Cl2Li [P-1]
functional: vdW-DF-cx
calculated E_LUMO − E_HOMO: 2.678 eV

In4Al3As6Sb [Cm], neutral As vacancy (site 2 of 6), 42-atom cell
functional: r2SCAN
remark: doubtful: the moment doesn't fit the electron count, so bands are partly filled on this k-mesh
calculated E_LUMO − E_HOMO: 0.000 eV

Br5Fr2NbSe [I4mm], neutral antisite bromine on the niobium sublattice, 36-atom host supercell
functional: DD-PBE0
calculated E_LUMO − E_HOMO: 2.100 eV

AgCuGeHgTe4 [I-4], neutral antisite tellurium on the germanium sublattice, 32-atom host supercell
functional: r2SCAN+SOC
calculated E_LUMO − E_HOMO: 0.000 eV

ordered InAs0.25Sb0.75 [I-42m], neutral antisite indium on the antimony sublattice (site 2 of 2), 32-atom host supercell
functional: HSE06
calculated E_LUMO − E_HOMO: 0.000 eV

Cu3S3TaTe [R3m], cobalt-for-copper substitution, on 1 of 12 sublattice sites
functional: PBEsol
calculated E_LUMO − E_HOMO: 0.370 eV

SnTe4Ti [I-4], antimony-for-tin substitution, on 1 of 5 sublattice sites
functional: r2SCAN
calculated E_LUMO − E_HOMO: 0.000 eV

fergusonite yttrium orthoniobate, strontium-for-niobium substitution, on 1 of 4 sublattice sites
functional: DD-RSH-CAM
calculated E_LUMO − E_HOMO: 1.192 eV
net spin magnetic moment per cell: 3 Bohr magnetons
maximum spin magnetic moment on a single atom: 0.725 Bohr magnetons

CdHg4S2Se3 [Imm2], neutral native mercury interstitial, 30-atom host supercell
functional: r2SCAN
calculated E_LUMO − E_HOMO: 0.000 eV

Hf3PtSe8 [P-3m1], neutral Hf vacancy (site 2 of 2), 36-atom cell
functional: HSE06+D3(BJ)
calculated E_LUMO − E_HOMO: 0.000 eV

HgZn3O4 [Pmn21]
functional: HSE06
calculated E_LUMO − E_HOMO: 1.239 eV

ordered GaP0.75Sb0.25 [I-42m], neutral phosphorus vacancy (site 1 of 2), 32-atom host supercell
functional: r2SCAN
calculated E_LUMO − E_HOMO: 0.000 eV

AgCrSe3Sr [P2_1/m], bromine-for-selenium substitution (next to 3 Ag and 1 Cr), x_Br = 8.33%
functional: HSE06
calculated E_LUMO − E_HOMO: 0.925 eV
net spin magnetic moment per cell: 13 Bohr magnetons
maximum spin magnetic moment on a single atom: 3.719 Bohr magnetons

As3Ga8P2Sb3 [Pm], germanium-for-gallium substitution (site 1 of 8), on 1 of 16 sublattice sites
functional: HSE06
calculated E_LUMO − E_HOMO: 0.000 eV

AsCaMg2P [P3m1], neutral magnesium vacancy (next to 1 As and 3 P), 30-atom host supercell
functional: DD-RSH-CAM
calculated E_LUMO − E_HOMO: 0.000 eV

Ca2SiS4 (calcium thiosilicate) [Ama2], neutral antisite silicon on the sulfur sublattice (5-fold site), 28-atom host supercell
functional: AM05
calculated E_LUMO − E_HOMO: 0.297 eV

Al2CTa3 [P4_132], beryllium-for-aluminum substitution, on 1 of 8 sublattice sites
functional: LDA
calculated E_LUMO − E_HOMO: 0.000 eV

chalcopyrite copper indium selenide [I-42d], bromine-for-selenium substitution, on 1 of 16 sublattice sites
functional: AM05
calculated E_LUMO − E_HOMO: 0.000 eV

Ga2AlB5N8 [R3m], C substituting for N (site 6 of 8), 12.5% C
functional: PBEsol
calculated E_LUMO − E_HOMO: 0.000 eV

TaTe3 [P2_1/m]
functional: N12
calculated E_LUMO − E_HOMO: 0.000 eV

Ge7S3SeTe3 [P1], neutral selenium vacancy, 70-atom host supercell
functional: HSE06
calculated E_LUMO − E_HOMO: 0.000 eV

Si35C34O [P3]
functional: LDA
remark: doubtful
calculated E_LUMO − E_HOMO: 0.353 eV

berndtite (stannic sulfide) [P-3m1], beryllium-for-tin substitution, on 1 of 9 sublattice sites
functional: HSE06+D3(BJ)
calculated E_LUMO − E_HOMO: 0.000 eV
net spin magnetic moment per cell: 2 Bohr magnetons
maximum spin magnetic moment on a single atom: 0.207 Bohr magnetons

InGa5Sb6 [P3m1], neutral Ga vacancy (site 5 of 5), 36-atom cell
functional: HSE06
calculated E_LUMO − E_HOMO: 0.000 eV
net spin magnetic moment per cell: 1 Bohr magnetons
maximum spin magnetic moment on a single atom: 0.171 Bohr magnetons